DFT results

Formula; Space group; Case; experiment; Theory; Remark; Result
an adatom of Au on free-standing monolayer 1T-HfS2; -; -; -; rev-vdW-DF2; "a shallow level, mostly set by the cell's size; depends on the cell's size; such values missed their lab check"; "transition level above valence band (+1/0) 0.98 eV; transition level below conduction band (+1/0) 0.24 eV; transition level relative to the vacuum level (+1/0) -5.54 eV"
a vacancy of Mo beside a vacancy of Te in free-standing monolayer 2H-MoTe2; -; -; -; dielectric-dependent range-separated hybrid r²SCAN; such values missed their lab check; "transition level above valence band (-1/-2) 1.67 eV; transition level below conduction band (-1/-2) 0.23 eV; transition level relative to the vacuum level (-1/-2) -3.73 eV"
2H-MoS₂; -; Co in an interstitial position; -; HSE06; "a lower state may be missing; less sure for a partly filled d or f shell; a charge may not be stable; this method missed its lab check"; "transition level above valence band (0/-1) 1.38 eV; transition level below conduction band (0/-1) 0.07 eV"
N on B's site in free-standing monolayer h-BN; -; -; -; dielectric-dependent range-separated hybrid r²SCAN; such values missed their lab check; "transition level above valence band (+1/0) 2.51 eV; transition level relative to the vacuum level (+1/0) -5.34 eV; transition level above valence band (0/-1) 6.92 eV; transition level relative to the vacuum level (0/-1) -0.93 eV"
wurtzite ZnO; -; Sb-on-Zn substitution; -; DD-RSH-CAM; "a charge may not be stable; the host's gap may be too wide"; "transition level above valence band (+3/+2) 2.33 eV; transition level below conduction band (+3/+2) 1.61 eV; transition level above valence band (+2/+1) 2.55 eV; transition level below conduction band (+2/+1) 1.39 eV"
tungstenite (WS₂); P6₃/mmc, hexagonal; Ca-on-W substitution; -; G₀W₀@r²SCAN + r²SCAN+rVV10 relaxation energies; "a doubtful quasiparticle; not converged with the cell's size; not checked against measurements"; transition level above valence band (-1/-2) 0.89 eV
orthorhombic Ta₃N₅; -; Ti in an interstitial position; -; r²SCAN with HSE06 band edges; "a lower state may be missing; less sure for a partly filled d or f shell; a charge may not be stable"; "transition level above valence band (+1/0) 2.18 eV; transition level below conduction band (+1/0) 0.09 eV"
Ge4Se3S; P-1; interstitial Cr, an ordered alloy; -; HSE06; "a lower state may be missing; less sure for a partly filled d or f shell; a less sure level; this method missed its lab check"; "transition level above valence band (+1/0) 0.97 eV; transition level below conduction band (+1/0) 0.50 eV"
MgAl2O4 spinel; Fd-3m; Hf on Mg's site; -; HSE06; "spin-orbit coupling matters here, and is left out; less sure for a partly filled d or f shell; the host's gap may be too narrow"; "transition level above valence band (+2/+1) 5.84 eV; transition level below conduction band (+2/+1) 1.34 eV; transition level above valence band (+1/0) 6.72 eV; transition level below conduction band (+1/0) 0.47 eV"
macedonite (TiPbO₃); -; Sb-on-Pb substitution; -; r²SCAN with HSE06 band edges + a polaron self-interaction correction; "a charge may not be stable; the host's gap is unsure; this method missed its lab check"; "transition level above valence band (+1/0) 2.89 eV; transition level below conduction band (+1/0) 0.17 eV"
single Ag atom adsorbed on suspended single-layer black phosphorus; -; -; -; rev-vdW-DF2; such values missed their lab check; "transition level above valence band (+1/0) 0.25 eV; transition level below conduction band (+1/0) 0.53 eV; transition level relative to the vacuum level (+1/0) -4.90 eV"
zincblende GaAs; F4̄3m, cubic; Li-on-Ga substitution; GaAs (F-43m): defect level above the valence band 0.05 eV (for Li, acceptor, second of two levels); DD-RSH-CAM; "spin-orbit coupling matters here, and is left out; may be too deep"; "transition level above valence band (-1/-2) 0.50 eV; transition level below conduction band (-1/-2) 1.08 eV"
indium ad-atom on a single freestanding sheet of 2H-phase MoSe₂; -; -; -; HSE06; such values missed their lab check; "transition level above valence band (+1/0) 1.39 eV; transition level below conduction band (+1/0) 0.59 eV; transition level relative to the vacuum level (+1/0) -4.34 eV"
Mo substituting for Si in free-standing monolayer MoSi₂N₄; -; -; -; dielectric-dependent range-separated hybrid r²SCAN; such values missed their lab check; "transition level above valence band (+1/0) 0.39 eV; transition level below conduction band (+1/0) 2.45 eV; transition level relative to the vacuum level (+1/0) -5.63 eV; transition level above valence band (0/-1) 2.53 eV; transition level below conduction band (0/-1) 0.32 eV; transition level relative to the vacuum level (0/-1) -3.50 eV"
Si₂CN₄; Aea2, orthorhombic; Gd-on-Si substitution; -; DD-RSH-CAM; "this method missed its lab check; 4f levels left out"; "transition level above valence band (0/-1) 1.79 eV; transition level below conduction band (0/-1) 5.68 eV"
monoclinic Ga₂O₃; -; H–F defect pair (Hᵢ–F_O), lowest-energy structure taken separately for each charge; -; r²SCAN; "the pair may not be bound; not checked against measurements"; "transition level above valence band (+2/0) 2.91 eV; pressure coefficient of the transition level's height above the valence band (+2/0) 10 meV/GPa; pressure coefficient of the transition level's depth below the conduction band (+2/0) 35 meV/GPa"
ZrSiO₄; I4₁/amd, tetragonal; Cl-on-O substitution; -; HSE06; "the host's gap may be too narrow; this method missed its lab check"; "transition level above valence band (+1/-1) 5.04 eV; transition level below conduction band (+1/-1) 1.41 eV"
sapphire (Al₂O₃); -; Co in an interstitial position, net magnetization 1 μB (q = 0), 0 μB (q = -1); -; HSE06; one charge is never the lowest (negative U); "transition level above valence band (0/-1) 7.20 eV; transition level below conduction band (0/-1) 0.91 eV"
rhombohedral YOF; R3̄m, rhombohedral; P-on-F substitution; -; r²SCAN with HSE06 band edges; the host's gap may be too narrow; "transition level above valence band (+2/0) 3.43 eV; transition level below conduction band (+2/0) 3.21 eV"
trigonal Te; -; B substitutional; -; HSE06; "an unsure finite-size correction; spin-orbit coupling matters here, and is left out; this method missed its lab check"; "transition level above valence band (-1/-3) 0.38 eV; transition level below conduction band (-1/-3) 0.34 eV"
vacancy of Sn in unsupported monolayer SnS in the puckered phase; -; -; -; r²SCAN+rVV10 + spin-orbit coupling; "one charge is never the lowest in HSE06 (negative U); an unsure charge correction; such values missed their lab check"; "transition level above valence band (+2/+1) -0.19 eV; transition level below conduction band (+2/+1) 1.98 eV; transition level relative to the vacuum level (+2/+1) -5.15 eV"
hexagonal La₂O₃; -; vanadium-on-La substitution, lowest-energy structure taken separately for each charge; -; r²SCAN; not checked against measurements; "transition level above valence band (+2/+1) 2.16 eV; pressure coefficient of the transition level's height above the valence band (+2/+1) -39 meV/GPa; pressure coefficient of the transition level's depth below the conduction band (+2/+1) 41 meV/GPa"
ZnTe; F-43m; interstitial Mg; -; HSE06; "a lower state may be missing; the guest may have taken a host atom's site; spin-orbit coupling matters here, and is left out; this method missed its lab check"; "transition level above valence band (+2/0) 1.36 eV; transition level below conduction band (+2/0) 0.96 eV"
wurtzite AlN; P6₃mc, hexagonal; Ru-on-Al substitution, net magnetization 1 μB (q = 0), 2 μB (q = -1); -; HISS; "the spin is unsure; this method missed its lab check"; "transition level above valence band (0/-1) 3.81 eV; transition level below conduction band (0/-1) 2.80 eV"
excess Bi atom dissolved in fluorosilicate glass (SiOF) at 7% F; -; mean over the most stable site of each cell; -; r²SCAN; "not checked against measurements; the glass is a bond-switching model"; "transition level above valence band (+2/+1) 1.61 eV; transition level above valence band (+1/0) 3.11 eV; transition level above valence band (0/-1) 5.81 eV"
C; Fd3̄m, cubic; Re substitutional; -; DD-RSH-CAM; "spin-orbit coupling matters here, and is left out; less sure for a partly filled d or f shell"; "transition level above valence band (+1/0) 1.71 eV; transition level below conduction band (+1/0) 3.85 eV"
Ir interstitial in a-HfO₂; -; mean over the most stable site of each cell; -; HSE06 on r²SCAN geometries; "not checked against measurements; a learned potential made the glass"; "transition level above valence band (+3/+1) 2.40 eV; transition level above valence band (+1/-1) 3.68 eV"
3C-SiC; F-43m; Ni on Si's site, in its lowest form at each charge; -; HSE06; not checked against measurements; "transition level above valence band (0/-1) 0.95 eV; pressure coefficient of the transition level's height above the valence band (0/-1) 8 meV/GPa; pressure coefficient of the transition level's depth below the conduction band (0/-1) -10 meV/GPa"
alpha-quartz SiO₂; -; Pb-on-Si substitution; -; G₀W₀@r²SCAN + r²SCAN relaxation energies; "spin-orbit coupling matters here, and is left out; the host's gap may be too narrow; not converged with the cell's size; not checked against measurements"; "transition level above valence band (0/-1) 5.67 eV; transition level above valence band (-1/-2) 5.79 eV"
interstitial S inside the layer in free-standing monolayer TiS3; -; -; -; r²SCAN+rVV10; "the same atoms are lower as another defect; such values missed their lab check"; "transition level above valence band (+2/+1) -0.56 eV; transition level below conduction band (+2/+1) 1.08 eV; transition level relative to the vacuum level (+2/+1) -6.15 eV; transition level above valence band (+1/0) 0.00 eV; transition level below conduction band (+1/0) 0.52 eV; transition level relative to the vacuum level (+1/0) -5.59 eV"
lead zirconium titanium oxide Pb₂ZrTiO₆; R3m, rhombohedral; La-on-Pb substitution, substitutional site 3a, coordination number 9 with O ligands, mean bond length at the site 2.77 Å; -; HSE06; "less sure for a partly filled d or f shell; a lower state may be missing; the host's gap is unsure; this method missed its lab check"; "transition level above valence band (+1/0) 3.28 eV; transition level below conduction band (+1/0) 0.65 eV"
HfO2; Pca21; Mo on Hf's site; -; r²SCAN with HSE06 band edges; "less sure for a partly filled d or f shell; the host's gap may be too narrow"; "transition level above valence band (+2/+1) 2.32 eV; transition level below conduction band (+2/+1) 3.77 eV; transition level above valence band (+1/0) 2.61 eV; transition level below conduction band (+1/0) 3.47 eV; transition level above valence band (0/-1) 3.90 eV; transition level below conduction band (0/-1) 2.18 eV"